Cs2CdSn [Cmcm] by r²SCAN+rVV10 => D<sub>calc</sub> 4.59 g/cm³, cohesive energy 1.90 eV per atom
monoclinic potassium trichlorocuprate(II) [C2/m] by r²SCAN+rVV10 => D<sub>calc</sub> 2.59 g/cm³, cohesive energy 3.14 eV per atom; vs lab value: KCuCl3 (monoclinic, P21/c): density 2.86 g/cm³
hexagonal Sm<sub>5</sub>NiBi<sub>3</sub> [P6<sub>3</sub>/mcm] by DFT-PBEsol => D<sub>calc</sub> 9.86 g/cm³, DOS at the Fermi level 0.82 per eV per atom
Tl2Cd3(CN2)4 [P-3m1] by r²SCAN+rVV10 => D<sub>calc</sub> 5.87 g/cm³, signed distance to the hull of all other phases (positive above) 37 meV per atom, cohesive energy 4.59 eV per atom
LaScTa2N5 [Cmcm] by DFT-PBE => D<sub>calc</sub> 9.15 g/cm³, signed distance to the hull of all other phases (positive above) 13 meV per atom, cohesive energy 7.06 eV per atom, DOS at the Fermi level 0.23 per eV per atom
monoclinic PdClF [P2<sub>1</sub>/c] by DFT-r2SCAN => D<sub>calc</sub> 4.70 g/cm³, signed distance to the hull of all other phases (positive above) 64 meV per atom, cohesive energy 3.07 eV per atom
tetragonal MgRhGa [P4/nmm] by DFT-PBEsol => D<sub>calc</sub> 6.34 g/cm³, DOS at the Fermi level 0.25 per eV per atom
rhombohedral Na<sub>6</sub>OsO<sub>6</sub> [R-3] by DFT-r2SCAN => D<sub>calc</sub> 4.26 g/cm³, signed distance to the hull of all other phases (positive above) 0 meV per atom, cohesive energy 3.99 eV per atom